{"formula": "cubic perovskite BaNbO3", "sg": "Pm-3m", "case": "point defect La_Nb, site fraction 1/7", "xc": "DFT (r2SCAN)", "unit-cell parameter a [Å]": 4.169, "doped-site bond distance d_avg, averaged over the 6 nearest neighbours [Å]": 2.307, "volume change per atom [%]": 5.175}
{"formula": "tetragonal Cr1 Fe2 Ni9", "sg": "P4/mmm", "xc": "DFT (r2SCAN)", "unit-cell parameter a [Å]": 3.526, "c [Å]": 10.56}
{"formula": "trigonal Cd5 Hg1 S2 Te4", "sg": "P3m1", "case": "point defect As_Te (site 4 of 4), site fraction 1/12", "xc": "DFT (r2SCAN)", "unit-cell parameter a [Å]": 4.444, "c [Å]": 21.95, "doped-site bond distance d_avg, averaged over the 4 nearest neighbours [Å]": 2.566, "volume change per atom [%]": -1.791}
{"formula": "SrAuP", "sg": "Immm", "case": "S substituting for P, 1 in 8", "xc": "DFT (r2SCAN)", "unit-cell parameter a [Å]": 4.333, "lattice constant b [Å]": 7.795, "c [Å]": 8.395, "doped-site bond distance d_avg, averaged over the 3 nearest neighbours [Å]": 2.685, "volume change per atom [%]": 1.935}
{"formula": "chalcopyrite zinc tin phosphide", "case": "point defect Ru_Zn, site fraction 1/8", "xc": "DFT (r2SCAN)", "unit-cell parameter a [Å]": 5.668, "c [Å]": 11.21, "doped-site bond distance d_avg, averaged over the 4 nearest neighbours [Å]": 2.246, "volume change per atom [%]": -0.252}
{"formula": "orthorhombic silver(III) oxide", "sg": "Fdd2", "case": "point defect Cr_Ag, site fraction 1/12", "xc": "DFT (r2SCAN)", "unit-cell parameter a [Å]": 10.54, "c [Å]": 3.625, "volume change per atom [%]": -0.669}
{"formula": "tetragonal Ir3 Rh1", "sg": "I4/mmm", "xc": "DFT (r2SCAN)", "unit-cell parameter a [Å]": 3.831, "c [Å]": 15.34, "density [g/cc]": 20.05, "average distance from each atom to its closest neighbor [Å]": 2.699, "minimum interatomic distance [Å]": 2.698}
{"formula": "orthorhombic Cd2 Mg1 S3", "sg": "Immm", "case": "point defect Br_S (site 2 of 2), site fraction 1/15", "xc": "DFT (r2SCAN)", "unit-cell parameter a [Å]": 3.823, "lattice constant b [Å]": 5.391, "c [Å]": 11.55, "doped-site bond distance d_avg, averaged over the 6 nearest neighbours [Å]": 2.903, "volume change per atom [%]": 1.829}
{"formula": "trigonal Ir1 La1 Sn1", "sg": "P31m", "case": "point defect In_Sn, site fraction 1/9", "xc": "DFT (r2SCAN)", "unit-cell parameter a [Å]": 7.508, "c [Å]": 4.258, "doped-site bond distance d_avg, averaged over the 12 nearest neighbours [Å]": 3.198, "volume change per atom [%]": 0.126}
{"formula": "γ-yttrium disilicate", "xc": "hybrid DFT (HSE06)", "unit-cell parameter a [Å]": 4.709, "lattice constant b [Å]": 10.83, "c [Å]": 5.592}
{"formula": "tetragonal Ga1 Rh1 Zn2", "sg": "P4/mmm", "case": "point defect Ag_Rh, site fraction 1/8", "xc": "DFT (r2SCAN)", "unit-cell parameter a [Å]": 3.798, "c [Å]": 3.884, "doped-site bond distance d_avg, averaged over the 12 nearest neighbours [Å]": 2.816, "volume change per atom [%]": 2.055}
{"formula": "cubic Al1 Co2 Mn1", "sg": "Fm-3m", "case": "point defect Sc_Co, site fraction 1/16", "xc": "DFT (r2SCAN)", "unit-cell parameter a [Å]": 5.734, "doped-site bond distance d_avg, averaged over the 8 nearest neighbours [Å]": 2.611, "volume change per atom [%]": 3.933}
{"formula": "cubic Ir1 Mg1 Ta1 Zn1", "sg": "F-43m", "case": "point defect Ru_Ir, site fraction 1/8", "xc": "DFT (r2SCAN)", "unit-cell parameter a [Å]": 6.285, "doped-site bond distance d_avg, averaged over the 8 nearest neighbours [Å]": 2.721, "volume change per atom [%]": -0.022}
{"formula": "Ti2AlC MAX phase", "sg": "P6_3/mmc", "case": "point defect Fe_Al, site fraction 1/8", "xc": "DFT (r2SCAN)", "unit-cell parameter a [Å]": 3.048, "c [Å]": 13.70, "doped-site bond distance d_avg, averaged over the 12 nearest neighbours [Å]": 2.955, "volume change per atom [%]": -0.553}
{"formula": "monoclinic Hf4 O1", "sg": "C2/c", "xc": "DFT (r2SCAN)", "unit-cell parameter a [Å]": 6.432, "lattice constant b [Å]": 11.18, "c [Å]": 5.074}
{"formula": "D022 niobium trialuminide", "case": "point defect As_Nb, with 11.1% arsenic", "xc": "DFT (r2SCAN)", "unit-cell parameter a [Å]": 3.852, "c [Å]": 8.642, "doped-site bond distance d_avg, averaged over the 12 nearest neighbours [Å]": 2.937, "volume change per atom [%]": 1.700}